DFT results

PBE+D4 run on AlInGa₄P₄As₂ in Cm, -2% biaxial strain in the (100) plane finished: calculated band gap = 1.3 eV
DFT-r2SCAN run on inverse spinel Cd₂SnO₄ in Imma finished: calculated Eg (direct) = 0.814 eV